DFT results

CdHgZnTe3 in Imm2 was studied in PBEsol, where its E_form equals -0.29 eV/atom. Within PBE+U, As17 Gd6 Ir6 in I4̄3m, no. 217 is found to have an E_form of -0.59 eV/atom. Within B3LYP, Al1 N2 Sc1 in C2/m, no. 12 is found to have a calculated bandgap energy of 2.37 eV. Ag1 Au1 O4 Y2 in P6̄m2, no. 187 was studied in RPBE, where its calculated minimum direct band gap equals 2.774 eV.